Calculated properties

compound	system	theory	remark	result
clean TiN(100)	reaction [C4H9S]* + GaMe3 → Me* + [C4H9S]GaMe2 (GaMe3 = trimethylgallium) at a full inhibitor layer of butanethiol (bound by BuSH → C4H9S* + ½ H2; 5.6 per nm²), less one molecule per cell,, supercell area 1.78 nm², p_gas = 10 Pa	transition-state theory on rev-vdW-DF2//r2SCAN+rVV10	not checked against measurements; from a constrained structure, not a true saddle; in the adsorbed product the ligand only bridges to the surface; the products lie above the transition state; the reference layer relaxed to a lower form; the top may be a constrained point on the way into the layer; with estimated vibrations	log10 of the reverse rate constant in s⁻¹ (250 °C) 10.2
clean (110) surface of tungsten	reaction C4H9S* + NH3 → BuSH + NH2* at a full inhibitor layer of butanethiol (bound by BuSH → C4H9S* + ½ H2; 6.1 per nm²), supercell area 1.48 nm², p_gas = 10 Pa	transition-state theory on r2SCAN+rVV10	this method missed its lab check on layers' densities and losses	log10 of the reverse rate constant in s⁻¹ (250 °C) 7.2; Arrhenius activation energy of desorption of the gaseous product (250 °C) 1.11 eV; log10 of the prefactor of desorption of the gaseous product in s⁻¹ (250 °C) 18.5; log10 of the rate constant of desorption of the gaseous product in s⁻¹ (250 °C) 7.8; log10 of the reaction probability per collision (250 °C) -14.9
clean (111) surface of copper	reaction HfCp(NMe2)3 → C11H22HfN3* + H* (by C-H scission; HfCp(NMe2)3 = (cyclopentadienyl)tris(dimethylamido)hafnium) at a full inhibitor layer of thiophene (bound by thiophene → C4H3S* + ½ H2; 4.7 per nm²), less one molecule per cell,, supercell area 1.48 nm², p_gas = 10 Pa	transition-state theory on r2SCAN+rVV10	not checked against measurements; a product has no bond to the surface, and might desorb; with estimated vibrations	log10 of the reverse rate constant in s⁻¹ (250 °C) 10.8
amorphous HfO2 with 6.7 F per nm²	reaction MoO2Cl2 → MoO2Cl* + Cl* (with one of the surface's O pulled off it and onto the Mo in the product's settled form), 1.19 nm² cell, gas at 10 Pa	transition-state theory on r2SCAN+rVV10	this method missed its lab check on sticking probabilities; one patch of a glass that a learned potential made; the slab has a lower form	log10 of the reverse rate constant in s⁻¹ (250 °C) 2.5
clean (0001) surface of ruthenium	reaction HfCl4 → HfCl3* + Cl* at a full inhibitor layer of acetone (bound by acetone → C3H5O* + ½ H2; 4.4 per nm²), less one molecule per cell,, supercell area 1.57 nm², p_gas = 10 Pa	transition-state theory on r2SCAN+rVV10	not checked against measurements; from a constrained structure, not a true saddle; the inhibitors move aside, over an unknown barrier; with estimated vibrations	log10 of the reverse rate constant in s⁻¹ (250 °C) 10.7; log10 of the forward rate per site in s⁻¹, ignoring the reverse reaction (250 °C) 4.1